AlTiZn₆ [No. 65] / r2SCAN / shortest Zn–Al bond length: 2.53 angstrom / NN Zn–Zn separation: 2.64 angstrom / shortest Ti–Zn bond length: 2.72 angstrom
Br₄CsHgK [No. 11] / r²SCAN+rVV10 / shortest Hg–Br bond length: 2.60 angstrom / shortest K–Br bond length: 3.25 angstrom / shortest Cs–Br bond length: 3.50 angstrom
O₁₄Si₄V₂Zn₃ [No. 15] / r²SCAN+U / shortest Si–O bond length: 1.61 angstrom / shortest V–O bond length: 1.90 angstrom / shortest Zn–O bond length: 1.91 angstrom
AgCdCl₅Rb₂ [No. 36] / r²SCAN+rVV10 / shortest Ag–Cl bond length: 2.45 angstrom / shortest Cd–Cl bond length: 2.57 angstrom / shortest Rb–Cl bond length: 3.15 angstrom
CaCl₉Cr₂K₃ [No. 164] / r²SCAN+U+rVV10 / shortest Cr–Cl bond length: 2.46 angstrom / shortest Ca–Cl bond length: 2.64 angstrom / shortest K–Cl bond length: 3.49 angstrom
HfPZr₂ [No. 63] / r2SCAN / shortest Zr–P bond length: 2.69 angstrom / shortest Hf–P bond length: 2.76 angstrom
C₁₃H₁₈N₄O₂S [No. 2] / r²SCAN+rVV10 / shortest H–O bond length: 1.00 angstrom / shortest H–N bond length: 1.02 angstrom / shortest C–H bond length: 1.08 angstrom / shortest C–N bond length: 1.15 angstrom / shortest C–O bond length: 1.35 angstrom / NN C–C separation: 1.39 angstrom
CuP₂Se₆ [No. 15] / r²SCAN+rVV10 / shortest P–Se bond length: 2.17 angstrom / shortest Cu–Se bond length: 2.37 angstrom
YRh2Al9 [I41/amd] / r2SCAN / shortest Rh–Al bond length: 2.58 angstrom / shortest Y–Al bond length: 3.27 angstrom
In₄ScTi₂ [No. 139] / r2SCAN / NN Ti–Ti separation: 2.91 angstrom / NN In–In separation: 2.92 angstrom / shortest Sc–In bond length: 2.98 angstrom
Al₂NiY₆ [No. 189] / r2SCAN / shortest Y–Ni bond length: 2.80 angstrom / shortest Y–Al bond length: 3.21 angstrom
PtSc₂Zr [No. 63] / r2SCAN / shortest Sc–Pt bond length: 2.72 angstrom / shortest Zr–Pt bond length: 2.79 angstrom
Cs2ZrW3O12 [C2] / r2SCAN / shortest W–O bond length: 1.79 angstrom / shortest Zr–O bond length: 2.08 angstrom / shortest Cs–O bond length: 3.13 angstrom
RbUF5 [P21/c] / r²SCAN+U / shortest U–F bond length: 2.15 angstrom / shortest Rb–F bond length: 2.80 angstrom
Ca₂GeTe₃ [No. 71] / r²SCAN+rVV10 / shortest Ge–Te bond length: 3.04 angstrom / shortest Ca–Te bond length: 3.11 angstrom
Sc3Pt7Si4 [C2/m] / r2SCAN / shortest Pt–Si bond length: 2.32 angstrom / shortest Sc–Si bond length: 2.86 angstrom
H₂ILa [No. 164] / r²SCAN+rVV10 / shortest La–H bond length: 2.38 angstrom / shortest H–I bond length: 3.24 angstrom
FeNi₄Rh₄ [No. 139] / r2SCAN / NN Ni–Ni separation: 2.51 angstrom / shortest Fe–Rh bond length: 2.59 angstrom / NN Rh–Rh separation: 2.59 angstrom
As₄Ni₃PdY₂ [No. 115] / r2SCAN / shortest Ni–As bond length: 2.30 angstrom / shortest Pd–As bond length: 2.48 angstrom / shortest Y–As bond length: 3.12 angstrom
Pd₂₀Sb₇ [No. 148] / r2SCAN / shortest Pd–Sb bond length: 2.63 angstrom
C₄H₈AgNO₄S₂ [No. 14] / r²SCAN+rVV10 / shortest O–H bond length: 0.98 angstrom / shortest C–H bond length: 1.09 angstrom / shortest O–N bond length: 1.24 angstrom / shortest C–S bond length: 1.82 angstrom / shortest Ag–S bond length: 2.51 angstrom
Hf4NiC2 [Cmcm] / r2SCAN / shortest Hf–C bond length: 2.26 angstrom / shortest Hf–Ni bond length: 2.52 angstrom
C₁₅H₁₆INO [No. 2] / r²SCAN+rVV10 / shortest C–H bond length: 1.08 angstrom / shortest C–N bond length: 1.35 angstrom / shortest C–O bond length: 1.35 angstrom / NN C–C separation: 1.36 angstrom / shortest H–I bond length: 2.80 angstrom
F₇Mg₂NaSr [No. 74] / r2SCAN / shortest Mg–F bond length: 1.99 angstrom / shortest Na–F bond length: 2.17 angstrom / shortest Sr–F bond length: 2.34 angstrom
Fe5Co6Rh [Cmmm] / r2SCAN / shortest Fe–Co bond length: 2.44 angstrom / shortest Co–Rh bond length: 2.51 angstrom
Cs₂F₄O₂Pu [No. 12] / r²SCAN+U / shortest Pu–O bond length: 1.77 angstrom / shortest Pu–F bond length: 2.21 angstrom / shortest Cs–F bond length: 3.05 angstrom
Ce3PtIn11 [P4/mmm] / r2SCAN / shortest Pt–In bond length: 2.80 angstrom / NN In–In separation: 3.01 angstrom / shortest Ce–In bond length: 3.26 angstrom
W6Fe6C [Fd-3m] / r2SCAN / shortest W–C bond length: 2.15 angstrom / NN Fe–Fe separation: 2.37 angstrom
AlC₂SiTa₄ [No. 187] / r2SCAN / shortest Ta–C bond length: 2.18 angstrom / shortest Ta–Si bond length: 2.64 angstrom / shortest Ta–Al bond length: 2.84 angstrom
BiNaNiO₄ [No. 74] / r²SCAN+U / shortest Bi–O bond length: 2.06 angstrom / shortest Ni–O bond length: 2.11 angstrom / shortest Na–O bond length: 2.19 angstrom
SrThNb2O8 [I-4] / r2SCAN / shortest Nb–O bond length: 1.87 angstrom / shortest Th–O bond length: 2.42 angstrom / shortest Sr–O bond length: 2.54 angstrom
CoRhGe [P4/nmm] / r2SCAN / shortest Rh–Ge bond length: 2.43 angstrom / shortest Co–Ge bond length: 2.47 angstrom